## bcc Mo Σ3 (111)[1-10] symmetric tilt GB with Ag at the boundary, substitutional solute on the Mo site, 5.82 atoms nm⁻²
r2SCAN + Landauer transport results
remark: this method missed its lab check on pure metals' clean boundaries; may not be converged
solute contribution to the specific grain boundary resistance: 0.553 fΩ m²
Sharvin-corrected specific resistance: 1.34 fΩ m²
mean reflection coefficient for electrons: 61.9 %
Landauer conductance per unit area: 0.4621 ×10¹⁵ S/m²

## Cl at the Σ9 (111)/(-1-15)[1-10] asymmetric tilt grain boundary in fcc Cu, substitutional solute on the Cu site, 3.01 atoms nm⁻²
r2SCAN + Landauer transport results
remark: this method missed its lab check on pure metals' clean boundaries; a lower structure may exist; the solute changed the boundary's structure; may not be converged
solute contribution to the specific grain boundary resistance: 0.325 fΩ m²
Sharvin-corrected specific resistance: 0.468 fΩ m²
mean reflection coefficient for electrons arriving from the (111) grain: 34.0 %
mean reflection coefficient for electrons arriving from the (-1-15) grain: 34.9 %
Landauer conductance per unit area: 0.7359 ×10¹⁵ S/m²

## Ta at the symmetric tilt GB in hcp Ru with boundary plane (10-13) and tilt axis [1-210], substitutional solute on the Ru site, 4.5 atoms nm⁻²
r2SCAN + Landauer transport results
remark: this method missed its lab check on pure metals' clean boundaries; may not be converged
solute contribution to the specific grain boundary resistance: 0.179 fΩ m²
Sharvin-corrected specific resistance: 0.497 fΩ m²
mean reflection coefficient for electrons: 46.6 %
Landauer conductance per unit area: 0.9378 ×10¹⁵ S/m²

## Σ5 (310)[001] symmetric tilt GB in CsCl-type NiAl with Si on Ni sites, GB solute coverage = 3.86 atoms nm⁻²
LAK + Landauer transport results
remark: the same calculation in r2SCAN missed its lab check on pure metals' clean boundaries; the solute changed the boundary's structure; may not be converged
solute contribution to the specific grain boundary resistance: 0.662 fΩ m²
Sharvin-corrected specific resistance: 1.26 fΩ m²
mean reflection coefficient for electrons: 55.6 %
Landauer conductance per unit area: 0.4425 ×10¹⁵ S/m²